| Formula | Case | Functional | Remark | Result |
|---|---|---|---|---|
| Ir(111) (clean) | band of the antisymmetric C-H stretch of CH2 bonded to C and Zn (mixed with the antisymmetric C-H stretch of CH3 bonded to C; one mode per cell) at the reacting site before the step ZnEt* → Zn* + Et* (earlier: ZnEt2 dissociates at its bond to Et), A_cell = 1.0 nm² | r2SCAN+rVV10 | - | mean internuclear distance r of the bonds taking part in the stretch 1.095 angstrom |
| H-decorated Σ9 (114)[1-10] symmetric tilt grain boundary in bcc W | 1.17 at/nm² of solute | r2SCAN | this method missed its lab check | lowest segregation energy E_seg,min with respect to the most stable solute site in bulk W (negative if bound) -1.07 eV |
| SiMe3(OH) adsorbed on bare monoclinic HfO2(-111) | 0.76 intact molecules per nm² | ωB97M-V//r2SCAN+rVV10 | not checked against measurements; at best metastable, as a reacted form is lower in r2SCAN+rVV10 | adsorption energy (negative if bound) -1.69 eV |
| (101) surface of α-cristobalite SiO2 with 4.9 Q³ silanols/nm² | band of the Hf-O stretch of OH bonded to Hf and Ti (mixed with the Hf-O stretch of O bonded to Hf and Ti; skeletal bend at Ti bonded to three Cl and two O; one mode per cell) at the reacting site after the step Hf-O-H* + TiCl4 → Hf-O-TiCl3* + HCl (earlier: HfCl4 binds at O-H and loses Cl as HCl, then H2O replaces the grafted group's Cl with OH, releasing HCl (three times)), A_cell = 1.6 nm² | r2SCAN+rVV10 | not checked against measurements; the product may have lower forms | IR intensity per cell with the field normal to the surface 7.4 km/mol |
| monoclinic P21/c Hf0.5Zr0.5O2 with 3.12% cation-site Be doping and 1.56% of O sites vacant for charge compensation | -2% biaxial strain relative to the polar phase's (111) plane, lowest-energy orientation for this phase, one Zr16Hf15BeO63 SQS cell | HSE06 on r2SCAN+rVV10 geometries | not checked against measurements; the monoclinic phase is strongly distorted | calculated VBM–CBM gap (counting any defect levels) 5.66 eV |
| Ti at the Σ11 (332)[1-10] STGB of Cu (fcc) | 0.83 at/nm² of solute | r2SCAN | this method missed its lab check | lowest segregation energy E_seg,min with respect to the most stable solute site in bulk Cu (negative if bound) -0.31 eV |
| gas-phase abstraction Hf(N(CH3)2)3Cp + H → Hf(CH3NCH2)(N(CH3)2)2Cp + H2 | - | PW6B95-D3(BJ)//ωB97X-D3(BJ) | the same calculation in ωB97M-V missed its lab check on transition metals' reaction enthalpies | reaction enthalpy ΔH_r (298 K) -72.3 kJ mol⁻¹ |
| zinc oxide (ZnO) | substitutional K impurity at the Zn site, charge 0, spin 1/2, about Cs symmetry, nucleus: Zn with 4 O at 1.94 to 2.07 Å, 2.07 Å from the atom with the most spin | HSE06 | the isotropic part lacks core polarization | zinc-67 hyperfine interaction along the principal axis of weakest coupling -8.90 MHz; ⁶⁷Zn HFC tensor eigenvalue of intermediate magnitude -13.3 MHz; zinc-67 hyperfine interaction along the principal axis of strongest coupling -14.0 MHz |
| amorphous InGaZnO4 with 6.9 OH per nm² | etch step *Ga + *OH + HCl(g) + H2O(g) → *Ga-Cl + H2O(g) + H2O(g) (HCl turning OH into H2O, with H2O as the proton's relay, with its Cl going to Ga), 1.16 nm² cell | r2SCAN+rVV10 | not checked against measurements; a higher saddle may lie on the way; no saddle was found; one patch of a glass that a learned potential made; the barrier from the intact adsorbed state is unknown; the surface is metastable, as it has a lower form | effective barrier including desorption, defined as the largest rise from any state to a later state 1.24 eV |
| Ge(100)-(2×1), with one OH and one H on each dimer, and every OH on the same side of the row | etch step (*Ge)2(*GeH)Ge(OH) + HF(g) + H2O(g) → (*Ge)(*GeH)GeF(OH) + *GeH + H2O(g) (HF breaking the Ge-Ge back bond, with H2O as the proton's relay), at the Ge that starts bonded to O at 1.80, Ge at 2.44, Ge at 2.45 and Ge at 2.52 Å, whose 2.44 Å bond breaks, 1.28 nm² cell | r2SCAN+rVV10 | not checked against measurements | E_coads (both molecules before reaction, negative when bound) -1.62 eV; ΔE (separated reactants → separated products) -0.13 eV; net energy change from separated reactants to separated products at the best site located -0.19 eV; relative energy of the adsorbed product state (separated reactants = 0) -0.74 eV; E_des of the gaseous product 0.61 eV |
| bare θ-TaN(0001), ending in Ta | C atom (in CH3; bonded to 3 H, and to 3 Ta of the surface) of reacted SiMe3Cl (split into C2H6Si (on Ta), CH3 (on Ta) and Cl (on Ta)), at a coverage of 1.12/nm² | RPBE ΔSCF on r2SCAN+rVV10 geometries | its lab check passed, but had no case like this; the surface is metastable, as it has a lower form; other products may be lower | BE(C 1s) relative to the Fermi edge with single-line experimental calibration 284.40 eV |
| amorphous In-Ga-Zn oxide (In:Ga:Zn = 4:1:1) | In atom (with a share of the trapped electrons; neighbours O at 2.15, 2.20, 2.26, 2.37 and 2.51 Å; nearest metal Ga at 2.81 Å; 1.71 Å from the defect) at an O vacancy with one H 2.6 Å away (charge -1; as H on metal; the missing O was bonded to 3 In and 1 Zn; the metals nearest to the vacant site are Ga at 1.7 Å, In at 1.7 Å, In at 2.5 Å, In at 2.9 Å and Zn at 3.2 Å) | HSE06 ΔSCF on r2SCAN geometries | not checked against measurements; a learned potential made the glass; metals trap two of the electrons, and in HSE06 such forms are almost never as stable as charge +1; without the cell's charged background, about 0.2 eV higher per unit of positive charge | core-electron binding energy shift ΔCEBE of In 3d from the In mean in the defect-free film -0.37 eV |